First-principles data

With DFT-r2SCAN, we obtain for Cu_Ga-H_i in gallium arsenide GaAs (charge -1, C3v symmetry, atom: the defect's H, with 1 As and 1 Cu as neighbours) an As-H-Cu angle of 179 deg.